First-principles data

| Crystal | Space group | Functional | Remark | Formation energy [eV/atom] |
|---|---|---|---|---|
| RuCu | Pm$\bar{3}$m, cubic | RPA@PBEsol | doubtful: it includes the strain energy of another functional's geometry | 0.43 |
| Rb$_2$NaZnF$_6$ | Fm$\bar{3}$m, cubic | DFT-LDA | doubtful: it includes the strain energy of another functional's geometry | -2.61 |
| ZrRuFeAl | F$\bar{4}$3m, cubic | DFT-LDA | - | -0.53 |
| AuCu$_4$Ag$_2$In$_2$ | C2/m, monoclinic | DFT-LDA | doubtful: it includes the strain energy of another functional's geometry | 0.01 |